[r2SCAN+rVV10 with HSE06 band edges] HfS3 (P2_1/m), N incorporated on the S sublattice, 2e site (0.62, 0.25, 0.83): emission width at 300 K (hole capture at charge -1) = 0.41 eV
[r2SCAN+rVV10] (010) ordered In0.5Ga0.5Br2 surface (P2/c), top layer In, then 2 Br and 4 Br, from the bulk band edges: ionization energy = 5.87 eV
[DFT (r2SCAN)] Sc2Hf3N4 (P-3m1), neutral Hf-site vacancy, lattice site 1a (0 0 0), μ_Hf at the Hf-rich limit: defect formation energy = 3.50 eV
[CCSD(T) embedded in RPA+] rutile TiO2, interstitial F diffusion, 1- charge state (remark: In r2SCAN a form with the displaced host atom further from the guest, or the host further rearranged, lies up to 0.2 eV below the lowest compact form; this method missed its lab check): migration barrier (along [0 0 1]) = 0.23 eV
[hybrid DFT (HSE06)] ordered In0.5Al0.5P (P-4m2), P self-interstitial: zero phonon line (hole capture at charge 0) = 1.16 eV, relaxation energy (hole capture at charge 0) = 0.77 eV
[DFT (r2SCAN)] (100) CaTi2O5 surface (Pbam), top layer 2 O, then Ca and TiO2, from the bulk band edges: ionization energy = 7.33 eV
[hybrid DFT (HSE06)] (110) BaAgAsS3 surface (C2/m), top layer BaAgS, then S, from the bulk band edges: electron affinity = 3.42 eV
[r2SCAN+rVV10] AgSb2F12 (P-1), (101) surface, ending in 2 F over F: outer atoms move out from slab middle (F) = 0.04 Å
[r2SCAN+rVV10] (0001) SnSe2 surface (R-3m), top layer Se, then Sn, from the bulk band edges: electron affinity = 5.70 eV; vs experimental value: SnSe2 (P-3m1): electron affinity 5.18 eV (n-type)
[r2SCAN with HSE06 band edges] delafossite LaCuO2, Co incorporated on the Cu sublattice, growth conditions most conducive to defect formation: formation energy with Fermi level at valence band top (charge +1) = 0.04 eV, formation energy with Fermi level at valence band top (charge 0) = 1.29 eV, formation energy with Fermi level at valence band top (charge -1) = 5.14 eV, formation energy with Fermi level at valence band top (charge -2) = 8.49 eV, formation energy with Fermi level at valence band top (charge -3) = 12.60 eV
[r2SCAN with HSE06 band edges] Ag2GaAlO4 (P-3m1), Si incorporated on the Al sublattice: transition level above valence band (+1/0) = 2.37 eV, transition level below conduction band (+1/0) = 0.06 eV
[hybrid DFT (HSE06)] CdZnTe2 (P-4m2), Te on Cd's site (remark: further charges may be stable): transition level above valence band (+2/+1) = 0.16 eV, transition level below conduction band (+2/+1) = 1.66 eV, transition level above valence band (+1/0) = 0.41 eV, transition level below conduction band (+1/0) = 1.41 eV, transition level above valence band (0/-2) = 1.47 eV, transition level below conduction band (0/-2) = 0.35 eV
[r2SCAN+rVV10] AuSeO3 (P-1), (001) surface, ending in half a plane of Au over O, from the bulk band edges: electron affinity = 5.46 eV
[r2SCAN+rVV10 with HSE06 band edges] Pt2SnS6 (C2/m), Pt-site vacancy: unpaired electrons (charge +2) = 0.00, unpaired electrons (charge +1) = 1, unpaired electrons (charge 0) = 0.00, unpaired electrons (charge -1) = 1, unpaired electrons (charge -2) = 0.00
[r2SCAN with HSE06 band edges] rutile SnO2, B incorporated on the Sn sublattice: unpaired electrons (charge +3) = 0.00, unpaired electrons (charge +2) = 1, unpaired electrons (charge 0) = 1, unpaired electrons (charge -1) = 0.00
[r2SCAN+rVV10] (112) Ba3ZrS5 surface (I4/mcm), top layer half a layer of Ba4S2, then 2 S: outer atoms move out from slab middle (S) = -0.09 Å
[r2SCAN+rVV10 with HSE06 band edges] C18H18Br2N2 (P2_1/c), C-site vacancy, Wyckoff 4e, x = 0.19, y = 0.09, z = 0.39, equilibrated with the competing phases the compound would decompose into: formation energy with Fermi level in mid gap = 0.97 eV
[r2SCAN with HSE06 band edges] Li4WO5 (P-1), Tb incorporated on the Li sublattice, 2i site at (0.07, 0.19, 0.7) (remark: further charges may be stable): zero phonon line (hole capture at charge +1) = 3.53 eV, relaxation energy (hole capture at charge +1) = 1.16 eV, mean phonon energy (hole capture at charge +1) = 74 meV, lower bound on the Huang Rhys factor (hole capture at charge +1) = 15.7, classical barrier to nonradiative capture (hole capture at charge +1) = 1.21 eV, emission peak if radiative (hole capture at charge +1) = 2.37 eV
[r2SCAN+U+rVV10] CrF4 (C2/c), (310) surface, ending in F over F and 2 F: theoretical gap at face = 0.43 eV
[DFT (r2SCAN)] (011) Sc3Se2S surface (Immm), top layer Se, then Sc: work function = 4.40 eV
[r2SCAN+rVV10] Cs2TlBr5 (Pnma), (001) surface, ending in CsBr3 over Tl: outer atoms move out from slab middle (Br) = 0.03 Å, outer atoms move out from slab middle (Cs) = -0.39 Å
[DFT (r2SCAN)] (101) LiYbO2 surface (I4_1/amd), top layer Li2O2, then Yb2O, from the bulk band edges: ionization energy = 4.77 eV
[DFT (r2SCAN)] (010) Ba2CaPd3O6 surface (Fmmm), top layer half a layer of Ba, then Ba: surface energy = 0.96 J/m2
[DFT (r2SCAN)] bulk 2H-MoS2, interstitial Ru diffusion, neutral charge state (remark: At the highest saddle the closed shell isn't the lowest electronic state; If the spin changes on the way, to 2 unpaired electrons, the barrier in r2SCAN could be as low as 0.87 eV; If the spin changes on the way, to 2 unpaired electrons, the barrier in HSE06 could be as low as 0.78 eV; this method missed its lab check): migration barrier (within the (0 0 1) plane) = 1.23 eV